DFT results

DFT-r2SCAN predicts that an O atom (bonded to 1 In, 1 Ga and 2 Zn; 2.56 Å from the defect) at an O vacancy (charge +2; the missing O was bonded to 2 Ga and 2 Zn; nearest metals Ga at 2.1 Å, Zn at 2.2 Å, Zn at 2.3 Å, Ga at 2.3 Å and In at 3.4 Å) in non-crystalline InGaZnO4 formed by cooling at 3 kelvin per picosecond (remark: such values missed their lab check; a learned potential made the glass) has a ¹⁷O QCC (C_Q) of -3.90 MHz and a η (EFG) of 0.78.